Simulation summary

| compound | space group | case | functional | remark | result |
|---|---|---|---|---|---|
| tetragonal Au-Ag-In-Sn compound Au₂AgIn₂Sn | P-4m2 | -1.5% biaxial strain in the (001) plane | HSE12s | - | lowest zone-center optical phonon frequency (negative if imaginary) 41.28 1/cm |
| Hf3S2Se3Te | P3m1 | -2.4% biaxial strain in the (0001) plane, other dimensions held | r²SCAN+D3(BJ) | - | DOS within ~0.2 eV of EF 0.165 states/eV per atom; E_strained − E_unstrained 13.26 meV per atom; average of the two in-plane principal stresses (tension taken as positive) -3.495 GPa |
| rhombohedral CsLi₂BiBr₆ (cesium lithium bismuth bromide) | R-3 | - | HSE06 | - | calculated band gap Eg 4.25 eV |
| tetragonal Al₂Se₂Te | I4₁md | at 8 GPa | PBEsol | - | isotropic average of the lattice thermal conductivity tensor at 300 K 2.081 W/mK; 300 K lattice thermal conductivity (LTC) transverse to the c axis 2.097 W/mK; lattice thermal conductivity in the c direction at 300 K 2.049 W/mK; isotropic average of the lattice thermal conductivity tensor at 300 K in the absence of isotopic disorder 2.112 W/mK |
| B5P3BiSb | R3m | - | PBEsol | - | V/N 14.4 Å³/atom |
| MgZn3Se3Te | P3m1 | +1% biaxial strain in the (11-20) plane | HSE06 | - | V/N 25.7 Å³/atom |
| rhombohedral BaB₂GeO₆ | R-3 | -0.75% uniaxial strain along [0001] | HSE06+BSE | - | ground-state direct-exciton binding energy 1.010 eV; index of refraction n at a wavelength of 589 nm accounting for electron-hole attraction 1.858 |
| cubic Ba-Cd-In compound Ba₂CdIn | Fm-3m | - | HSE06 | - | calculated band gap Eg 0.00 eV |
| tetragonal Ca₃Ga₂O₆ (calcium gallium oxide) | I4/mmm | - | PBEsol | - | calculated band gap Eg 1.62 eV |
| hexagonal VCr₃B₈ (vanadium chromium boride) | P6/mmm | - | PBEsol | - | total magnetic moment per atom 0.19 Bohr magnetons per atom |
| La3CoSb | Pm-3m | - | HSE06 | - | K0 52 GPa |
| YLuAl2 | P4/mmm | - | HSE06 | - | V/N 22.5 Å³/atom |
| rhombohedral NaSc₂NbO₆ (sodium scandium niobium oxide) | R3 | - | MACE-MPA-0 (machine-learned potential) | - | K0 115 GPa |
| hexagonal Nb-In compound Nb₃In | P6₃/mmc | - | rSCAN | - | DOS within ~0.2 eV of EF 1.196 states/eV per atom |
| orthorhombic AgInSTe | I2₁2₁2₁ | - | PBEsol | - | V/N 28.0 Å³/atom |
| ZrSn2S3Se3 | P3m1 | - | DD-r²SCANH | - | calculated direct band gap 1.871 eV |
| tetragonal K₂LiScI₆ (potassium lithium scandium iodide) | I4/m | - | r2SCAN | - | V/N 38.4 Å³/atom |
| tetragonal Ca-Mg-Zn-Al compound CaMgZn₂Al | I-4m2 | +1.5% biaxial strain in the (001) plane | HSE06 | - | lowest zone-center optical phonon frequency (negative if imaginary) 100.1 1/cm |
| monoclinic NaLa₂TlTe₄ (sodium lanthanum thallium telluride) | P2/m | - | AM05 | - | V/N 35.8 Å³/atom |
| tetragonal ScCuTe₂ (scandium copper telluride) | P-42₁m | - | HSE06 | - | ΔEf -0.96 eV atom⁻¹ |
| L21 NbCo₂Al | - | - | PBEsol+DMFT | - | largest long-lived d-shell local moment in the paramagnetic state 0.575 μB; largest equal-time local magnetic moment of any d shell 1.709 μB; quasiparticle mass enhancement factor m*/mb 2.071 |
| HfNbMn2 | P4/mmm | - | BEEF-vdW | - | ΔEf -0.18 eV atom⁻¹ |
| tetragonal Ti₂Si₂TeSe | P4mm | - | PBEsol | - | K0 83 GPa |
| rhombohedral CdHg₂Zn₂Se₅ (cadmium mercury zinc selenide) | R3m | - | Stillinger-Weber (force field) | without LO-TO splitting | top zone-centre optical mode 318 1/cm |